NiCoFe2 (#123), (110) biaxial strain, ε = -1.5%
functional: MACE-MPA-0 (machine-learned potential)
energy relative to the unstrained cell: 6.097 meV/atom
mean in-plane stress, positive in tension: -5.738 GPa

NiCo2Lu (#123)
functional: PET-OMat-S (machine-learned potential)
shear modulus (Hill average): 47.21 GPa
Young's modulus (Hill average): 125.8 GPa
elastic constant C11: 169.4 GPa
elastic constant C12: 125.7 GPa
elastic constant C13: 99.26 GPa
elastic constant C33: 151.4 GPa